We ran RPBE//rev-vdW-DF2 on the reaction Ru(cod)(CO)3* → Ru(cod)(CO)2* + CO* on Ru(0001) precovered with 1.3 cod per nm² (1.59 nm² cell, cod: 1,5-cyclooctadiene) (remark: no saddle, as the path falls straight to the products; the top lies below the separated reactants or products) and found that its energy of the proposed path's top relative to the gas-phase reactant is -1.15 eV.

We ran harmonic transition-state theory on RPBE//rev-vdW-DF2 on the reaction Sc(MeCp)3* → Sc(MeCp)2* + (MeCp)* on Al/Sc-terminated Al3Sc(111) precovered with 15.3 Al per nm² (in-plane cell area 2.03 nm²) (remark: the surface itself rearranges; the barrier may be too high, as the path starts above the reactants' lowest state; only an estimate, as no saddle converged; may be too fast, as any rise to the separated fragments isn't counted) and found that its log10 of the forward rate constant in s⁻¹ (200 °C) is -3.0, its log10 of the forward rate constant in s⁻¹ (300 °C) is -0.2 and its log10 of the forward rate constant in s⁻¹ (400 °C) is 1.8.

When Si on Hf's site next to W on Hf's site in monoclinic HfO2 [P21/c] (net spin 1 μB at charge -1 and 2 μB at charge -2, in a metastable form at charge -1) is calculated with DD-r²SCAN (remark: may be a broken-symmetry spin state), the mass-weighted displacement ΔQ between the charge states (-1/-2) is 3.67 amu^½ Å and the largest displacement of an atom between the charge states (-1/-2) is 0.34 Å.

When loss of one H from AlH2(N(CH3)3)* to form AlH(N(CH3)3)* and H* on Al-terminated NiAl(100) is calculated with RPBE//rev-vdW-DF2 (remark: this method puts whole depositions too far uphill), the reaction energy (each species adsorbed separately) is -0.25 eV.

When an N atom (bonded to H and 2 Si, and to Si of the surface) of intact adsorbed SiMe3(NHSiMe3) on bare Si0.5Ge0.5(100), with buckled dimers (p(2×2)) (coverage 0.82 per nm²) is calculated with PBEsol ΔSCF on r²SCAN+rVV10 geometries (remark: not checked against measurements; one random arrangement of the alloy), the core-level N 1s binding-energy shift (relative to N bonded to H and 2 Si in gaseous SiMe3(NHSiMe3)) is 1.21 eV.

When an O vacancy–Cl complex in the interface region of SiO2 on Si3N4 (in the amorphous Si3N4, 0.2 Å away from interface 1) is calculated with HISS (remark: one site in one model; a metastable level in HSE06; the same calculation in HSE06 missed its lab check), the transition level above valence band of amorphous Si3N4 (+1/0) is 3.01 eV.

When an O atom (bonded to 3 Ga; 3.00 Å from the defect) at interstitial H (charge -1; as H on metal; nearest metals Ga at 1.5 Å, Ga at 1.9 Å, Ga at 2.8 Å, In at 3.0 Å and Ga at 3.1 Å) in amorphous oxide of In and Ga in the atomic ratio 1:2 is calculated with LAK on r²SCAN geometries (remark: such values missed their lab check; a learned potential made the glass; usually not the lowest form at this charge), the quadrupole coupling C_Q of ¹⁷O is 3.75 MHz.

When the reaction H2(g) + Cl* → H* + HCl(g) (exchange with a surface group; the molecule's H atom bonds to the surface group's Cl atom, and the rest of the molecule stays on the surface) at a surface In atom on H/InN(0001), with the reaction site excluded from the H coverage (0.75 ML H coverage, H on an adjacent In, 1.30 nm² surface cell) is calculated with ωB97M-V//r²SCAN+rVV10 (remark: not checked against measurements; no saddle was found), the activation barrier (from the adsorbed state) is 1.56 eV.

We ran HISS on H_i defect in amorphous In-Ge oxide, cation ratio In:Ge = 5:1 (155-atom supercell, sample 6, EF at the CBM, referenced to ½H2) (remark: a learned potential made the glass; the activation energy is too high, to judge by measurements on In-Ga-Zn oxides) and found that its lowest formation energy plus long-range migration barrier (charge +1) is 0.19 eV.

We ran DFT-r2SCAN on a Ga atom (bonded to 5 O; 2.30 Å from the defect) at interstitial H (charge +1; as a hydroxyl; nearest metals Zn at 2.3 Å, Ga at 2.3 Å, Zn at 2.8 Å, Ga at 2.9 Å and Ga at 3.0 Å) in amorphous indium gallium zinc oxide with an atomic ratio of In:Ga:Zn = 1:3:2 (remark: not checked against measurements; a learned potential made the glass; includes a lasting rearrangement of the glass; without the cell's charged background, about 0.2 eV higher per unit of positive charge; with the core hole its sign may differ) and found that its initial-state Ga 1s binding-energy shift (relative to its element's mean in the defect-free film) is 0.06 eV and its initial-state Ga 1s binding-energy shift (relative to the same atom without the defect) is -0.01 eV.

When aqueous [VOF(OH)2(H2O)]⁻ (distorted trigonal bipyramidal, doublet) is calculated with B3LYP-D4/C-PCM with no outer waters, the bond length from V to F is 1.897 Å, the bond length from V to oxo is 1.626 Å, the bond length from V to hydroxide is 1.899 Å and the bond length from V to water is 2.149 Å.

We ran G0W0@ωB97X-D3(BJ)//ωB97X-D3(BJ) on gaseous 1-C4F8 (name: octafluoro-1-butene) (remark: not checked against measurements) and found that its binding energy of occupied level 12 (counted from the highest, with levels of like energy grouped) is 20.9 eV, its binding energy of occupied level 13 (counted from the highest, with levels of like energy grouped) is 21.3 eV, its binding energy of occupied level 14 (counted from the highest, with levels of like energy grouped) is 21.6 eV, its binding energy of occupied level 15 (counted from the highest, with levels of like energy grouped) is 22.6 eV, its binding energy of occupied level 16 (counted from the highest, with levels of like energy grouped) is 23.8 eV and its binding energy of occupied level 17 (counted from the highest, with levels of like energy grouped) is 25.8 eV.

When the H-transfer step from adsorbed SiH(CH3)2 to the Pt(111) surface, SiH(CH3)2* → Si(CH3)2* + H* is calculated with harmonic transition-state theory on r²SCAN+rVV10//rev-vdW-DF2 (remark: the same calculation in rev-vdW-DF2 missed its lab check on barriers; no saddle was found on the path), the log10 of the forward rate constant in s⁻¹ (200 °C) is 12.8, the log10 of the forward rate constant in s⁻¹ (300 °C) is 12.9, the log10 of the forward rate constant in s⁻¹ (400 °C) is 13.0 and the log10 of the backward rate constant in s⁻¹ (300 °C, per site at unit coverages) is 1.0.

We ran ωB97M-V//ωB97X-D3(BJ) on the gas-phase dissociation Ni(OH)(dmap) → Ni(OH) + dmap (dmap: 1-dimethylamino-2-propoxo) (remark: not checked against measurements) and found that its bond dissociation energy at 0 K is 4.44 eV.

When InSb (F-43m) with Ca replacing 3.12% of the In atoms (4.5×10²⁰ cm⁻³) (ordered doping with neutral centers, lattice parameters constrained to undoped r2SCAN+rVV10 values, excluding spin-orbit coupling) is calculated with TASK on r²SCAN geometries (remark: not checked against measurements), the number of free holes per dopant is 1.

When vacancy-mediated migration of Au in Ni3Si [Pm-3m] (Ni-site substitutional–vacancy pair, vacancy also on the Ni site) is calculated with DFT-r2SCAN, the Bader charge of Au (at the transition state) is -0.75 e, the magnetic moment of Au (at the transition state) is 0.01 μB, the relaxation volume (at the transition state) is 7.0 Å³, the shortest Au-Ni distance (at the transition state) is 2.50 Å and the shortest Au-Si distance (at the transition state) is 2.57 Å.

We ran r²SCAN on HSE06 geometries on substitutional Ni (Ni_C) in cubic diamond (C) (charge 0, spin 1, about C3v symmetry, nucleus: Ni with 4 C at 1.76 to 1.77 Å, part of the defect and with the most spin) and found that its net spin on the atom (in its Voronoi cell) is 0.779 electrons.

When interstitial H in amorphous In-Nb oxide (In:Nb = 5:1) (mean over sites) is calculated with HISS (remark: a learned potential made the glass; not checked against measurements; only 4 of 12 sites gave a value; in r2SCAN it would probably ionise first at some sites), the lowest single-hop barrier (charge -1, from H on metal to a hydroxyl) is 1.09 eV.

We ran ωB97M-V/C-PCM//B3LYP-D4 on Ge–O bond cleavage in Ge(OH)F2-OSiH3 (a cluster model of SiGe oxide) by HF and H3O⁺ in aqueous solution (associative reaction path, 1 M etchant as a preformed complex, 3 added explicit waters) (remark: this method missed its lab check; the change with temperature is unreliable) and found that its log10 of the Eyring rate per bond in s⁻¹ (80 °C, 1 mol/L of preassociated etchant) is 5.8.

We ran optB88-vdW//rev-vdW-DF2 on the reaction Sc(cyclo[CCHCHCHCH])Cp2* → ScCp2* + cyclo[CCHCHCHCH]* on Sc/Si-terminated ScSi(010) (axes c < a < b) (remark: the same calculation in rev-vdW-DF2 missed its lab check; an adsorbate's ring lies on the surface, and has nearly left its metal; the saddle has no imaginary mode on a rigid slab; the barrier may be too low, as DFT didn't follow the whole path) and found that its activation barrier from the adsorbed reactant is 0.91 eV.

When a Zn–F defect pair (Zn_Ga–F_i) in α-GaN (Cs geometry, charge q = -1) is calculated with PBEsol at r²SCAN's lattice, the bond length F-Zn (at the defect) is 1.976 Å.

We ran DFT-PBEsol on O at the Σ17 (530)[001] symmetric tilt grain boundary in bcc W (one solute atom per 0.88 nm²) (remark: the same calculation in r2SCAN missed its lab check) and found that its segregation energy from an interstitial site in bulk W (negative if bound) (most stable site) is -2.82 eV.

When an O atom (bonded to 2 In and 2 Zn; 2.93 Å from the defect) at interstitial H (charge +1; as a hydroxyl; nearest metals Zn at 2.4 Å, In at 2.5 Å, Zn at 2.5 Å, In at 2.6 Å and Zn at 2.7 Å) in amorphous indium gallium zinc oxide with an atomic ratio of In:Ga:Zn = 1:1:4 is calculated with HSE06 on r²SCAN geometries (remark: such values missed their lab check; a learned potential made the glass; includes a lasting rearrangement of the glass), the quadrupole coupling C_Q of ¹⁷O is -2.93 MHz.

We ran rev-vdW-DF2 on the band of the Ga-O stretch of OH bonded to Ga (one mode per cell) at the reacting site after the step Ga-O-H* + HfCl4 → Ga-O-HfCl3* + HCl (earlier: GaMe3 binds at O-H and loses Me as CH4, then H2O replaces the grafted group's Me with OH, releasing CH4 (twice)) on hydroxylated (101) face of α-cristobalite SiO2 with 4.9 OH nm⁻² present as single silanols (in-plane cell area of 1.6 nm²) (remark: the product may have lower forms) and found that its mean length of the stretching bonds is 1.806 Å.